Crystal, System, Functional, Remark, "Base-10 logarithm of the reaction probability per incident gas molecule at 300 °C, if not blocked by the layer"
HCOOH* → HCOO* + H* on EtCp-precovered Ru(0001) (1.3 EtCp/nm²), A = 1.59 nm², harmonic transition-state theory on RPBE//rev-vdW-DF2, any barrier to entering the layer is left out, -6.0
reaction Rh(C2H4)2(Cp)* → Rh(cyclo[CCHCHCHCH])(C2H4)2* + H* on Rh(111) precovered with 10.2 O per nm², A = 1.57 nm², harmonic transition-state theory on RPBE//rev-vdW-DF2, "any barrier to entering the layer is left out; may be too fast, as any rise to the separated fragments isn't counted", -16.4